Calculated properties

ZnCdMgO3 (#12), neutral antisite Cd on the Zn sublattice, 36-atom supercell, referenced to the pure elements by vdW-DF3-opt1 (remark: doubtful: it includes the strain energy of another functional's geometry) -> formation energy 1.06 eV
TbLiSe2 (#166), (11-20) surface plane, thickness t = 6.0 Å by r2SCAN -> largest spin moment on one atom 5.942 μB
SiN2 (Pa-3), (110) surface, 7.9 Å film by LDA -> electron affinity 5.19 eV
AgPd2RhMg4 (#166), neutral Ag vacancy, 32-atom supercell, referenced to the pure elements by revTPSS (remark: doubtful: it includes the strain energy of another functional's geometry) -> formation energy 0.67 eV